First-principles data

- GaAl5P3Sb3 (Pmm2, No. 25), neutral antisite Ga on the P sublattice (site 2 of 2), periodic cell with 24 atoms: r2SCAN mean outward shift of the defect site's first shell of neighbours 0.066 Å, largest shift of a host atom 0.127 Å